Computed values

We ran r²SCAN on substitutional Se on the S site (SeS) (site 2 of 4) in wurtz-kesterite ZnAg2SiS4 (substitution level 1/16) and found that its unit-cell parameter a is 6.450 angstrom, its b-axis lattice constant is 6.565 angstrom, its c-axis length is 10.22 angstrom, its ⟨dNN⟩ (dopant site, 4-fold coordination) is 2.516 angstrom and its relative change in volume per atom is 0.888 %. We ran r2SCAN+D3(BJ) on the (100) surface of Sc2PdSi2 [P4/mbm] (9.5 Å film) and found that its DOS within ~0.2 eV of EF is 0.588 states/eV per atom.